DFT results

According to r2SCAN with HSE06 band edges, Ti(i) in t-ZrO2 (under the most favourable growth conditions for the dopant, Δμ_Ti = -0.32 eV relative to the elemental phase) (remark: a lower state may be missing; not checked against measurements) has a formation energy with Fermi level at valence band top (charge +3) of -9.23 eV, a formation energy with Fermi level at valence band top (charge +2) of -5.92 eV, a formation energy with Fermi level at valence band top (charge +1) of -1.88 eV and a formation energy with Fermi level at valence band top (charge 0) of 2.34 eV.
At the r2SCAN with HSE06 band edges level, interstitial Cl in Zn2SnO4 (space group P4122) (in the growth that favours it most, with chemical potentials relative to the elements of -1.2 eV for Cl) (remark: a lower state may be missing; not checked against measurements) shows a formation energy with Fermi level at valence band top (charge +1) of 2.54 eV, a formation energy with Fermi level at valence band top (charge 0) of 5.64 eV, a formation energy with Fermi level at valence band top (charge -1) of 7.98 eV and a formation energy with Fermi level in mid gap of 4.17 eV.
At the HSE level, K(W) in 2H-WSe2 (space group P63/mmc) (atoms exchanged with reservoirs of the pure elements) (remark: not converged with the cell's size; a hybrid suits this metal reservoir poorly; not checked against measurements) shows a formation energy with Fermi level at valence band top (charge 0) of 6.20 eV.
At the r2SCAN with HSE06 band edges level, K(i) in monoclinic HfO2 (space group P21/c) (under the most favourable growth conditions for the dopant, Δμ_K = 0 eV relative to the elemental phase) (remark: a lower state may be missing; not checked against measurements) shows a formation energy with Fermi level at valence band top (charge +1) of 1.56 eV and a formation energy with Fermi level in mid gap of 4.40 eV.
At the r2SCAN with HSE06 band edges level, a gadolinium-for-germanium substitution in zinc blende GeSi (Δμ_Gd = 0 eV, Δμ_Ge = 0 eV, relative to the elemental phases) (remark: not converged with the cell's size; the guest's 4f shell is frozen; not checked against measurements) shows a formation energy with Fermi level at valence band top (charge +1) of 2.11 eV, a formation energy with Fermi level at valence band top (charge 0) of 2.38 eV, a formation energy with Fermi level at valence band top (charge -1) of 2.77 eV and a formation energy with Fermi level in mid gap of 2.22 eV.
At the r2SCAN with HSE06 band edges level, As on O's site in cubic SrTiO3 (space group Pm-3m) (in the growth that favours it most, with chemical potentials relative to the elements of -0.14 eV for As and -4.27 eV for O) (remark: not checked against measurements) shows a formation energy with Fermi level at valence band top (charge +4) of -4.36 eV, a formation energy with Fermi level at valence band top (charge +3) of -2.82 eV, a formation energy with Fermi level at valence band top (charge +2) of -0.17 eV, a formation energy with Fermi level at valence band top (charge +1) of 2.04 eV, a formation energy with Fermi level at valence band top (charge 0) of 4.65 eV and a formation energy with Fermi level at valence band top (charge -1) of 7.09 eV.
According to r2SCAN+rVV10 with HSE06 band edges, Zr(In) in InSb-I (optimal growth conditions for doping, Zr at -1.38 eV and In at -0.1 eV on a chemical-potential scale where the pure elements are 0) (remark: an unsure finite-size correction; not checked against measurements) has a formation energy with Fermi level at valence band top (charge +1) of 1.50 eV and a formation energy with Fermi level in mid gap of 1.68 eV.
At the HSE level, Ru(i) in B-Ta2O5 (atoms exchanged with reservoirs of the pure elements) (remark: not converged with the cell's size; a lower state may be missing; an unsure finite-size correction; a hybrid suits this metal reservoir poorly; not checked against measurements) shows a formation energy with Fermi level at valence band top (charge +6) of -10.61 eV.
According to r2SCAN with HSE06 band edges, Sc(Ga) in CuAu-I Ga0.5Al0.5As (ordered alloy, under the most favorable growth conditions for the defect, Δμ_Sc = -3.19 eV and Δμ_Ga = -0.9 eV relative to the elemental phases) (remark: not checked against measurements) has a formation energy with Fermi level at valence band top (charge 0) of 1.50 eV and a formation energy with Fermi level in mid gap of 1.50 eV.
At the r2SCAN with HSE06 band edges + a polaron self-interaction correction level, Al(Si) in hafnon (HfSiO4) (optimal growth conditions for doping, Al at -6.62 eV and Si at -7.1 eV on a chemical-potential scale where the pure elements are 0) (remark: not checked against measurements) shows a formation energy with Fermi level at valence band top (charge 0) of 2.27 eV.
According to r2SCAN with HSE06 band edges, Mn(Ga) in ZnInGaO4 (space group R3m) (optimal growth conditions for doping, Mn at -2.6 eV and Ga at -2.5 eV on a chemical-potential scale where the pure elements are 0) (remark: a lower state may be missing; the defect may not keep this charge in a larger cell; an unsure finite-size correction; not checked against measurements) has a formation energy with Fermi level at valence band top (charge +4) of -0.51 eV.
According to r2SCAN with HSE06 band edges, Mn(i) in wurtzite ZnO (under the most favourable growth conditions for the dopant, Δμ_Mn = -0.68 eV relative to the elemental phase) (remark: a lower state may be missing; an unsure finite-size correction; not checked against measurements) has a formation energy with Fermi level at valence band top (charge +4) of -2.58 eV and a formation energy with Fermi level at valence band top (charge +3) of -2.42 eV.
At the r2SCAN with HSE06 band edges level, Cd(C) in 4H-SiC (space group P63mc) (substitutional 2b site bonded to 4 Si, mean bond length at the site 1.88 Å, chemical-potential limit that minimises the formation energy, μ_Cd − μ_Cd(elemental) = 0 eV, μ_C − μ_C(elemental) = -0.59 eV) (remark: not converged with the cell's size; an unsure finite-size correction; not checked against measurements) shows a formation energy with Fermi level at valence band top (charge +4) of 4.31 eV and a formation energy with Fermi level at valence band top (charge +3) of 4.85 eV.
According to HSE, As(S) in hexagonal CdS (atoms exchanged with reservoirs of the pure elements) (remark: an unsure finite-size correction; not checked against measurements) has a formation energy with Fermi level at valence band top (charge +5) of 1.08 eV.
According to r2SCAN with HSE06 band edges, Zn(i) in ordered Sc0.125Al0.875N (space group Cm) (ordered alloy, at the chemical-potential limit that minimizes the defect formation energy, μ_Zn = 0 eV referenced to the element) (remark: a lower state may be missing; not checked against measurements) has a formation energy with Fermi level at valence band top (charge +2) of -0.97 eV, a formation energy with Fermi level at valence band top (charge +1) of 2.93 eV, a formation energy with Fermi level at valence band top (charge 0) of 6.51 eV, a formation energy with Fermi level at valence band top (charge -3) of 22.77 eV and a formation energy with Fermi level in mid gap of 4.37 eV.
According to r2SCAN with HSE06 band edges, Li(Si) in ordered Ge0.25Si0.75 (space group P-4m2) (at the 2g position of the ordered alloy, a site surrounded by 2 Si and 2 Ge atoms at 2.38 Å on average, under growth where the defect forms most readily, with Li and Si chemical potentials of -0.6 and 0 eV relative to their elemental values) (remark: not checked against measurements) has a formation energy with Fermi level at valence band top (charge 0) of 3.27 eV, a formation energy with Fermi level at valence band top (charge -1) of 3.94 eV, a formation energy with Fermi level at valence band top (charge -2) of 4.72 eV and a formation energy with Fermi level in mid gap of 3.27 eV.
At the r2SCAN+rVV10 with HSE06 band edges level, Sc on In's site in zinc-blende InP (space group F-43m) (in the growth that favours it most, with chemical potentials relative to the elements of -3.43 eV for Sc and -0.71 eV for In) (remark: not checked against measurements) shows a formation energy with Fermi level at valence band top (charge 0) of 1.34 eV, a formation energy with Fermi level at valence band top (charge -1) of 3.64 eV and a formation energy with Fermi level in mid gap of 1.34 eV.
At the r2SCAN with HSE06 band edges level, K(i) in zinc-blende AlAs (space group F-43m) (under the most favourable growth conditions for the dopant, Δμ_K = -0.69 eV relative to the elemental phase) (remark: a lower state may be missing; not checked against measurements) shows a formation energy with Fermi level at valence band top (charge +1) of 2.34 eV and a formation energy with Fermi level in mid gap of 3.39 eV.
According to HSE, B(N) in orthorhombic Ta3N5 (4c site, 4 tantalum neighbours, average distance 2.14 Å, chemical potentials fixed at the pure-element values) (remark: not checked against measurements) has a formation energy with Fermi level at valence band top (charge +5) of -5.86 eV, a formation energy with Fermi level at valence band top (charge +2) of -0.57 eV and a formation energy with Fermi level at valence band top (charge -2) of 8.07 eV.
According to r2SCAN with HSE06 band edges, Mo(Mg) in normal spinel MgAl2O4 (optimal growth conditions for doping, Mo at 0 eV and Mg at -3.05 eV on a chemical-potential scale where the pure elements are 0) (remark: not checked against measurements) has a formation energy with Fermi level at valence band top (charge +2) of -4.86 eV, a formation energy with Fermi level at valence band top (charge +1) of -0.68 eV, a formation energy with Fermi level at valence band top (charge 0) of 4.34 eV, a formation energy with Fermi level at valence band top (charge -1) of 10.54 eV, a formation energy with Fermi level at valence band top (charge -2) of 17.60 eV and a formation energy with Fermi level at valence band top (charge -3) of 25.61 eV.
At the r2SCAN+rVV10 with HSE06 band edges level, Cu(i) in ordered GeSe0.75S0.25 (space group P-1) (ordered alloy, at the chemical-potential limit that minimizes the defect formation energy, μ_Cu = -0.37 eV referenced to the element) (remark: a lower state may be missing; not checked against measurements) shows a formation energy with Fermi level at valence band top (charge +1) of 0.45 eV and a formation energy with Fermi level in mid gap of 1.18 eV.
At the r2SCAN+rVV10 with HSE06 band edges level, Bi(As) in cubic InAs (space group F-43m) (optimal growth conditions for doping, Bi at 0 eV and As at -0.64 eV on a chemical-potential scale where the pure elements are 0) (remark: the defect may not keep this charge in a larger cell; not checked against measurements) shows a formation energy with Fermi level at valence band top (charge +2) of 0.58 eV and a formation energy with Fermi level at valence band top (charge +1) of 0.39 eV.
According to r2SCAN with HSE06 band edges + a polaron self-interaction correction, H(O) in ferroelectric LiNbO3 (optimal growth conditions for doping, H at -0.71 eV and O at -3.56 eV on a chemical-potential scale where the pure elements are 0) (remark: not checked against measurements) has a formation energy with Fermi level at valence band top (charge 0) of 1.85 eV.
At the r2SCAN with HSE06 band edges level, As(i) in C (space group Fd-3m) (under the most favourable growth conditions for the dopant, Δμ_As = 0 eV relative to the elemental phase) (remark: a lower state may be missing; not converged with the cell's size; not checked against measurements) shows a formation energy with Fermi level at valence band top (charge +1) of 18.41 eV and a formation energy with Fermi level in mid gap of 21.06 eV.